Task: estimate the r2SCAN meta-GGA result for W at the Σ9 (221)[1-10] symmetric tilt boundary in face-centred cubic Rh (substitutional (Rh replaced), solute loading 2.31 atoms per nm²).
Answer: minimum W–Rh separation 2.62 Å, net Bader charge of the W solute atom 1.20 e and increase in normal expansion over the pure, solute-free grain boundary 0.02 Å